Sn$_{Ir}$ in Ca$_{4}$IrO$_{6}$ [R$\bar{3}$c] (1 of 4 replaced) was studied in DFT-LDA (remark: doubtful: it includes the strain energy of another functional's geometry), where its substitution energy E$_{sub}$ equals -1.71 eV.

Se$_{Hg}$ in alpha-HgS (1 of 12 replaced) was studied in HSE06 hybrid DFT (remark: doubtful: it includes the strain energy of another functional's geometry), where its substitution energy E$_{sub}$ equals 1.48 eV.

Cl$_{S}$ (site 3 of 6) in MgCd$_{2}$Zn$_{3}$S$_{6}$ [P3m1] (1 of 24 replaced) was studied in PET-OMat-S (machine-learned potential), where its substitution energy E$_{sub}$ equals -0.17 eV.

Within r2SCAN+D3(BJ), N$_{C}$ (site 1 of 2) in ZrTi$_{5}$C$_{6}$ [C2/m] (1 of 18 replaced) is found to have a substitution energy E$_{sub}$ of -2.30 eV.

Within r2SCAN meta-GGA, Cd$_{Al}$ (4-fold site) in MgInAlO$_{4}$ [Cm] (1 of 4 replaced) is found to have a substitution energy E$_{sub}$ of 5.79 eV.

Hg$_{Zn}$ (site 1 of 2) in Mg$_{3}$CdZn$_{2}$O$_{6}$ [Pmm2] (1 of 8 replaced) was studied in mBEEF (remark: doubtful: it includes the strain energy of another functional's geometry), where its substitution energy E$_{sub}$ equals 2.92 eV.

Within SevenNet-0 (machine-learned potential), F$_{N}$ in HfZrN [P3m1] (1 of 9 replaced) is found to have a substitution energy E$_{sub}$ of 0.58 eV.

Lu$_{Sr}$ in Sr$_{2}$VNbO$_{6}$ [C2/m] (1 of 6 replaced) was studied in HSE06 hybrid DFT (remark: doubtful: it includes the strain energy of another functional's geometry), where its substitution energy E$_{sub}$ equals -0.22 eV.

Within HSE06 hybrid DFT, Li$_{Mg}$ (site 1 of 2) in Mg$_{3}$Pt$_{12}$Au [P4/mmm] (1 of 6 replaced) is found to have a substitution energy E$_{sub}$ of 0.97 eV.

Pb$_{Ta}$ (site 2 of 3) in Ta$_{3}$Nb$_{3}$W$_{2}$C$_{4}$ [P3m1] (1 of 12 replaced) was studied in DFT (PBEsol), where its substitution energy E$_{sub}$ equals 4.16 eV.

Ga$_{Sn}$ in full-Heusler NbNi$_{2}$Sn (1 of 8 replaced) was studied in r2SCAN meta-GGA, where its substitution energy E$_{sub}$ equals -0.85 eV.

Hf substituting for Y in Y3AuAl3Ge2 [P31m] (1 in 9) was studied in MS-B86bl (remark: doubtful: it includes the strain energy of another functional's geometry), where its substitution energy E$_{sub}$ equals 1.14 eV.